[SevenNet-0 (machine-learned potential)] rhombohedral CNNaO(11-20) surface [R3m], 3.5 Å film: γ_surf = 0.15 J m⁻²